Computed values

Within RPBE//rev-vdW-DF2, scission of chemisorbed SiF into F and Si adatoms on Si-terminated Mo3Si(110) (remark: not checked against measurements) is found to have a reaction energy with each species adsorbed separately of -0.02 eV.
Within ωB97M-V//ωB97X-D3(BJ), the gas-phase dissociative ionization e⁻ + BMe2(NH3) → BMe(NH3) + CH3⁺ + 2 e⁻ (remark: not checked against measurements) is found to have a thermodynamic threshold (T = 0 K) of 13.33 eV.
Hf0.5Zr0.5O2:Gd (Pca2₁, 6.25% cation-site substitution, 1.56% of O sites vacant for charge balance) (film orientation (001), 0% biaxial strain, Hf15Zr15Gd2O63 simulation cell, one quasi-random structure) was studied in r2SCAN+rVV10, where its average Bader charge per Gd atom equals 2.20 e, its average Bader charge per Hf atom equals 2.73 e, its average Bader charge per Zr atom equals 2.68 e and its average Bader charge per O atom equals -1.36 e.
Within transition-state theory with Eckart tunneling on PBE0-D3(BJ)//ωB97X-D3(BJ), the gas-phase oxidative addition RhCp(CO) + H2O → RhHCp(OH)(CO) (remark: the same calculation in ωB97M-V missed its lab check on rates; may be far slower at low pressure) is found to have a log₁₀ of the rate coefficient in cm³ molecule⁻¹ s⁻¹ at 100 °C in the high-pressure limit of -15.8, a log₁₀ of the rate coefficient in cm³ molecule⁻¹ s⁻¹ at 200 °C in the high-pressure limit of -15.4, a log₁₀ of the rate coefficient in cm³ molecule⁻¹ s⁻¹ at 300 °C in the high-pressure limit of -15.1 and a log₁₀ of the rate coefficient in cm³ molecule⁻¹ s⁻¹ at 400 °C in the high-pressure limit of -14.9.
an isolated pair of neutral Al and Kr atoms (lowest electronic state found, relative to the separate atoms) was studied in scalar-relativistic ωB97M-V (remark: not checked against measurements), where its two-body interaction energy at 0.2 Å separation equals 8892.5 eV, its two-body interaction energy at 0.25 Å separation equals 5556.5 eV, its two-body interaction energy at 0.3 Å separation equals 3622.4 eV, its two-body interaction energy at 0.35 Å separation equals 2467.3 eV, its two-body interaction energy at 0.4 Å separation equals 1754.7 eV and its two-body interaction energy at 0.45 Å separation equals 1295.7 eV.
Within PBEsol on rescaled r2SCAN geometries, diffusion of interstitial H in NbAl3 (space group I4/mmm, no. 139) (remark: not checked against measurements) is found to have an Em in the (001) plane (w/o ZPE) of 0.54 eV and an Em in the (001) plane (incl. r2SCAN ZPE) of 0.55 eV.
The aluminum monovacancy (V_Al) in α-Al2O3 (space group R-3c, no. 167) (charge state -3, free-carrier scattering neglected, defect concentration 1 × 10²⁰ cm⁻³, directionally averaged) was studied in r2SCAN + T-matrix and Boltzmann transport (remark: this method missed its lab check on dopants that give free carriers; the defect's scattering is probably a little low; the change in the bonds probably reaches beyond the atoms calculated; a lower structure may have been missed; this charge state may not be the stable one), where its LTC at 300 K with a 20 nm boundary MFP equals 10.4 W/mK, its LTC at 300 K with a 100 nm boundary MFP equals 16.5 W/mK and its LTC at 300 K with a 1000 nm boundary MFP equals 24.5 W/mK.
Within optB88-vdW//rev-vdW-DF2, the loss of one H atom from adsorbed CH3NC to the Ir(111) surface, leaving CH2NC* and H* (remark: the same calculation in rev-vdW-DF2 missed its lab check) is found to have an energy barrier for the surface reaction from the adsorbed initial state of 0.92 eV.
An O atom (of a hydroxyl; neighbours Ga at 2.04 Å (which has 5 O), In at 2.26 Å (5 O), In at 2.42 Å (6 O); H at 0.976 Å; 0.98 Å from the defect) at interstitial H (charge +1; as a hydroxyl; nearest metals Ga at 2.5 Å, In at 2.8 Å, In at 2.9 Å, In at 3.0 Å and In at 3.0 Å) in amorphous InGaZnO4 of low density (4.75 g/cm³) was studied in r2SCAN (remark: not checked against measurements; a learned potential made the glass; includes a lasting rearrangement of the glass; without the cell's charged background, about 0.2 eV higher per unit of positive charge; with the core hole its sign may differ), where its initial-state oxygen 1s core-electron binding energy minus its mean value in the film without defects equals 0.72 eV and its O 1s BE shift (initial state only, same atom, defective minus pristine) equals 1.09 eV.
K on Ga's site in wurtzite GaN (space group P63mc) was studied in HSE06, where its full width at half maximum of the emission band at 300 K for electron capture at charge -1 equals 0.50 eV.
The 14 O atoms (those within 4 Å of the defect) at an O vacancy (charge 0; the missing O was bonded to 2 In and 1 Ga; nearest metals In at 1.7 Å, In at 1.8 Å, Ga at 2.2 Å, In at 3.6 Å and Zn at 3.8 Å) in amorphous indium gallium zinc oxide with an atomic ratio of In:Ga:Zn = 10:1:1 was studied in r2SCAN (remark: not checked against measurements; a learned potential made the glass; it may ionize in a larger cell), where its average defect-induced change in the initial-state O 1s binding energy of the same atoms equals -0.02 eV.
The reaction [C2H5S]* + Ru(EtCp)2 → EtCp* + [C2H5S]Ru(EtCp) (Ru(EtCp)2 = bis(ethylcyclopentadienyl)ruthenium) at a full inhibitor layer of ethanethiol (bound by EtSH → C2H5S* + ½ H2; 6.3 per nm²) on clean (0001) surface of ruthenium (1.57 nm² supercell) was studied in optB88-vdW//r2SCAN+rVV10 (remark: not checked against measurements; a structure isn't fully relaxed; an inhibitor lifts off the surface, over an unknown barrier; from a constrained structure, not a true saddle), where its ETS relative to the separated reactants equals 4.74 eV and its activation energy from the adsorbed state equals 5.61 eV.
Within r2SCAN+rVV10, Sr and Hf co-doped wurtzite GaN (12.5% and 12.5% of cation sites, respectively) (stress-free, Ga36Sr6Hf6N48 SQS supercell, one configuration) (remark: this method missed its lab check) is found to have an in-plane optical dielectric constant (perpendicular to c) of 5.91 and an out-of-plane optical dielectric constant (parallel to c) of 6.03.
Within PBEsol, a rutile TiO2 supercell (8 formula units) containing 1 oxygen vacancy and 2 La substituting for Ti (lowest-energy configuration found, (001) film under +2% biaxial strain, space group P1, ideal rutile axes with a ≤ b, single domain, constant strain, 0 K) (remark: the same calculation in r2SCAN+rVV10 missed its lab check; the rutile cell is partly reconstructed; the cell is polar, so this may be a frozen ferroelectric's response; undoped rutile TiO2 comes out much too soft) is found to have a large-signal out-of-plane permittivity over ±1 MV/cm of 33.2, an induced OOP polarization at 1 MV/cm (dielectrically stiffer sense) of 2.80 μC/cm2 and an energy-storage density W at 1 MV/cm normal to the film in the stiffer sense of 1.39 J/cm³.
an isolated Ir adatom on Rh(110) was studied in PBEsol (remark: the same calculation in r2SCAN+rVV10 missed its lab check on barriers; functionals disagree on its spin), where its adatom migration barrier for hopping in the most favourable direction equals 0.759 eV, its activation energy for adatom hopping in the second easiest direction equals 1.941 eV and its activation energy for adatom exchange with a surface atom equals 0.788 eV.
Within r2SCAN+rVV10//rev-vdW-DF2, Rh(CO)(a) → Rh(a) + CO(a) on the RhAl(110) surface terminated by both Al and Rh (remark: the same calculation in rev-vdW-DF2 missed its lab check) is found to have an energy barrier for the surface reaction from the adsorbed initial state of 0.38 eV.